Simulation summary

r²SCAN + Kubo-Greenwood on PBEsol geometries gives randomly placed V vacancies in SiV3 in Pm-3n (6.2 per 100 lattice sites, or 8% of the V sites, begun with parallel moments, atoms at rest, averaged over directions) (remark: some moments ended antiparallel, which may not be the lowest order; this functional tends to overestimate metals' moments) a residual resistivity ρ_↑ of the spin channel parallel to the initial magnetic moments of 230 micro-ohm cm and a ρ0↓ (↓ = spin antiparallel to the starting moments) of 230 micro-ohm cm. PBEsol + Kubo-Greenwood gives the amorphous phase of Ni54Al36N10 (melt-quenched, begun with parallel moments, atoms at rest) (remark: this method missed its lab check on glasses; a learned potential made the glass) a single-channel residual resistivity for spin along the starting moments of 290 micro-ohm cm and a channel-resolved ρ0, spin antiparallel to the initial moments of 290 micro-ohm cm.